cubic Nd2O3 (111) surface / r2SCAN / molecular CH4 adsorption energy (DFT, r2SCAN): -0.21 eV
Sc5CoGa2 (100) surface (space group Pbam) / r2SCAN / molecular CH4 adsorption energy (DFT, r2SCAN): -0.19 eV
ThCu4Zn (331) surface (space group F-43m) / r2SCAN / molecular CH4 adsorption energy (DFT, r2SCAN): -0.22 eV
Ta2VO6 (space group P42/mnm), (110) surface / r2SCAN / molecular CH4 adsorption energy (DFT, r2SCAN): -0.30 eV
La2TiVO6 (space group P21/c), (111) surface / r2SCAN / molecular CH4 adsorption energy (DFT, r2SCAN): -0.23 eV
Ca2InThTe4 (space group I4/mmm), (100) surface / r2SCAN / molecular CH4 adsorption energy (DFT, r2SCAN): -0.20 eV
SrO (10-10) surface (space group P63/mmc) / r2SCAN / molecular CH4 adsorption energy (DFT, r2SCAN): -0.19 eV
Pd4Se (space group P-421c), (112) surface / r2SCAN / molecular CH4 adsorption energy (DFT, r2SCAN): -0.14 eV